## C4 Hf2 Nb1 Ta1 in C2/m, #12, (001) biaxial strain, ε = +3%
r2SCAN results
cell parameter a: 11.01 Å
unit-cell parameter b: 3.307 Å
length of lattice vector c: 5.492 Å
mass density: 11.46 g/cm³
mean nearest-neighbour distance: 2.251 Å
shortest Ta nearest-neighbour distance: 2.233 Å

## Nb1 S3 Te1 W1 in P3m1, #156, (0001) biaxial strain, ε = -1.6%
PBE+D3(BJ) results
cell parameter a: 3.259 Å
length of lattice vector c: 12.31 Å
mass density: 7.340 g/cm³
mean nearest-neighbour distance: 2.480 Å
shortest Te nearest-neighbour distance: 2.716 Å
maximum distance from Te to its first-shell neighbors: 2.716 Å

## Re1 S4 W1 in P-6m2, #187, at p = 1.5 GPa
rev-vdW-DF2 results
cell parameter a: 3.152 Å
length of lattice vector c: 12.02 Å
mass density: 7.999 g/cm³
mean nearest-neighbour distance: 2.408 Å

## Ba2SnTiO6 in Pmm2
r2SCAN results
cell parameter a: 4.068 Å
unit-cell parameter b: 8.096 Å
length of lattice vector c: 4.120 Å
mass density: 6.573 g/cm³
mean nearest-neighbour distance: 2.140 Å